Simulation summary

Y2RhGa3 in Cm by DFT (r2SCAN) → maximum ρλ over the transport axes 21.6 ×10⁻¹⁶ Ω m²
Hf2MnSi2 in C2/m, #12 by DFT (r2SCAN) → maximum ρλ over the transport axes 48.9 ×10⁻¹⁶ Ω m²
ordered Ba0.75Ca0.25Zn in P4/mmm, #123 by DFT (r2SCAN) → maximum ρλ over the transport axes 22.9 ×10⁻¹⁶ Ω m²
La4CNF2 in P2/m, #10 by DFT (r2SCAN) → maximum ρλ over the transport axes 29.5 ×10⁻¹⁶ Ω m²
Ba3In2Ga2Ge4 in P-3m1, #164 by DFT (r2SCAN) → maximum ρλ over the transport axes 93.5 ×10⁻¹⁶ Ω m²
Zr2TaPd9 in P4/mmm, #123 by DFT (r2SCAN) → maximum ρλ over the transport axes 28.5 ×10⁻¹⁶ Ω m², transport spin polarization 15 %
PdAu2Te6 in P-31m by r2SCAN+rVV10 → maximum ρλ over the transport axes 13.0 ×10⁻¹⁶ Ω m²
CuAu4Zn2Sn in R-3m, #166 by DFT (r2SCAN) → maximum ρλ over the transport axes 10.5 ×10⁻¹⁶ Ω m²
MgZr2Cu2 in P4/mbm, #127 by DFT (r2SCAN) → maximum ρλ over the transport axes 22.9 ×10⁻¹⁶ Ω m²
Sr2Ir4ZnGa3 in P-4m2, #115 by DFT (r2SCAN) → maximum ρλ over the transport axes 44.7 ×10⁻¹⁶ Ω m²
Ca2Rh4Ga3Ge in P-4m2 by DFT (r2SCAN) → maximum ρλ over the transport axes 28.8 ×10⁻¹⁶ Ω m²
SrBi3 in Immm, #71 by r2SCAN+rVV10 → maximum ρλ over the transport axes 35.1 ×10⁻¹⁶ Ω m²
La2NiAu in Pmc2_1, #26 by DFT (r2SCAN) → maximum ρλ over the transport axes 19.3 ×10⁻¹⁶ Ω m²
Ca6MgAg5 in P2/m, #10 by DFT (r2SCAN) → maximum ρλ over the transport axes 12.4 ×10⁻¹⁶ Ω m²
ScCr2S4 in Imma, #74 by DFT (r2SCAN) → maximum ρλ over the transport axes 97.8 ×10⁻¹⁶ Ω m², transport spin polarization 100 %
Y5PdZn4 in P4/mmm, #123 by DFT (r2SCAN) → maximum ρλ over the transport axes 20.9 ×10⁻¹⁶ Ω m²